Calculated properties

## BaGa2O4 (Cc)
r²SCAN results
rms displacement of O along the a axis at 298 K: 0.112 Å
RMS atomic displacement (O, b axis, 298 K): 0.106 Å
rms displacement of O along c at 298 K: 0.099 Å

## GeAsSe (Pnna)
r²SCAN+rVV10 results
rms displacement of Ge along the a axis at 298 K: 0.095 Å
RMS atomic displacement (Ge, b axis, 298 K): 0.097 Å
rms displacement of Ge along c at 298 K: 0.131 Å
rms displacement of As along the a axis at 298 K: 0.103 Å
RMS atomic displacement (As, b axis, 298 K): 0.106 Å
rms displacement of As along c at 298 K: 0.123 Å

## NaCuSO4F (C2/c)
r²SCAN results
rms displacement of F along the a axis at 298 K: 0.157 Å
RMS atomic displacement (F, b axis, 298 K): 0.096 Å
rms displacement of F along c at 298 K: 0.085 Å

## CdI2-type SiS2
r²SCAN+rVV10 results
rms displacement of Si along c at 298 K: 0.109 Å
Si RMS displacement ⊥ c at 298 K: 0.070 Å
rms displacement of S along c at 298 K: 0.100 Å
S RMS displacement ⊥ c at 298 K: 0.076 Å

## GaAsSeS3 (P1)
r²SCAN+rVV10 results
rms displacement of Se along the a axis at 298 K: 0.102 Å
RMS atomic displacement (Se, b axis, 298 K): 0.127 Å
rms displacement of Se along c at 298 K: 0.140 Å
rms displacement of S along the a axis at 298 K: 0.118 Å
RMS atomic displacement (S, b axis, 298 K): 0.115 Å
rms displacement of S along c at 298 K: 0.116 Å

## Mn2Ga2Se5 (P-3m1)
r²SCAN+rVV10 results
rms displacement of Mn along c at 298 K: 0.128 Å
rms displacement of Ga along c at 298 K: 0.109 Å
rms displacement of Se along c at 298 K: 0.104 Å

## BeCdTe2 (Cm)
r²SCAN+rVV10 results
rms displacement of Cd along the a axis at 298 K: 0.136 Å
RMS atomic displacement (Cd, b axis, 298 K): 0.139 Å
rms displacement of Cd along c at 298 K: 0.123 Å
rms displacement of Be along the a axis at 298 K: 0.113 Å
RMS atomic displacement (Be, b axis, 298 K): 0.120 Å
rms displacement of Be along c at 298 K: 0.118 Å

## PbCo2H3P3O9 (Cm)
r²SCAN+U results
rms displacement of H along the a axis at 298 K: 0.171 Å
RMS atomic displacement (H, b axis, 298 K): 0.172 Å
rms displacement of H along c at 298 K: 0.126 Å
rms displacement of P along the a axis at 298 K: 0.077 Å
RMS atomic displacement (P, b axis, 298 K): 0.076 Å
rms displacement of P along c at 298 K: 0.088 Å

## Sr2YGaS5 (Cmc21)
r²SCAN results
rms displacement of Sr along the a axis at 298 K: 0.087 Å
RMS atomic displacement (Sr, b axis, 298 K): 0.122 Å
rms displacement of Sr along c at 298 K: 0.109 Å
rms displacement of Y along the a axis at 298 K: 0.078 Å
RMS atomic displacement (Y, b axis, 298 K): 0.094 Å
rms displacement of Y along c at 298 K: 0.095 Å

## SrGeWO6 (P312)
r²SCAN results
rms displacement of Sr along c at 298 K: 0.078 Å
Sr RMS displacement ⊥ c at 298 K: 0.108 Å
rms displacement of Ge along c at 298 K: 0.091 Å
Ge RMS displacement ⊥ c at 298 K: 0.067 Å
rms displacement of W along c at 298 K: 0.108 Å
W RMS displacement ⊥ c at 298 K: 0.063 Å

## berthierite (FeSb2S4) (Pnma)
r²SCAN results
rms displacement of Fe along the a axis at 298 K: 0.116 Å
RMS atomic displacement (Fe, b axis, 298 K): 0.115 Å
rms displacement of Fe along c at 298 K: 0.112 Å
rms displacement of Sb along the a axis at 298 K: 0.121 Å
RMS atomic displacement (Sb, b axis, 298 K): 0.096 Å
rms displacement of Sb along c at 298 K: 0.111 Å

## Ga2NiSe4 (P-3m1)
r²SCAN+rVV10 results
rms displacement of Ni along c at 298 K: 0.108 Å
Ni RMS displacement ⊥ c at 298 K: 0.094 Å
rms displacement of Ga along c at 298 K: 0.099 Å
Ga RMS displacement ⊥ c at 298 K: 0.100 Å
rms displacement of Se along c at 298 K: 0.098 Å
Se RMS displacement ⊥ c at 298 K: 0.093 Å

## In2MnBiS6 (P21/m)
r²SCAN+rVV10 results
rms displacement of In along the a axis at 298 K: 0.120 Å
RMS atomic displacement (In, b axis, 298 K): 0.098 Å
rms displacement of In along c at 298 K: 0.111 Å
rms displacement of S along the a axis at 298 K: 0.124 Å
RMS atomic displacement (S, b axis, 298 K): 0.106 Å
rms displacement of S along c at 298 K: 0.112 Å

## D022 Pd3V (I4/mmm)
r²SCAN results
rms displacement of V along c at 298 K: 0.075 Å
V RMS displacement ⊥ c at 298 K: 0.078 Å
rms displacement of Pd along c at 298 K: 0.073 Å
Pd RMS displacement ⊥ c at 298 K: 0.081 Å

## kieserite (MgSO4·H2O)
r²SCAN results
rms displacement of S along the a axis at 298 K: 0.071 Å
RMS atomic displacement (S, b axis, 298 K): 0.077 Å
rms displacement of S along c at 298 K: 0.079 Å
rms displacement of O along the a axis at 298 K: 0.093 Å
RMS atomic displacement (O, b axis, 298 K): 0.107 Å
rms displacement of O along c at 298 K: 0.108 Å

## Cu2ZnSiTe2Se2 (Fmm2)
r²SCAN results
rms displacement of Si along the a axis at 298 K: 0.095 Å
RMS atomic displacement (Si, b axis, 298 K): 0.092 Å
rms displacement of Si along c at 298 K: 0.090 Å
rms displacement of Te along the a axis at 298 K: 0.102 Å
RMS atomic displacement (Te, b axis, 298 K): 0.094 Å
rms displacement of Te along c at 298 K: 0.095 Å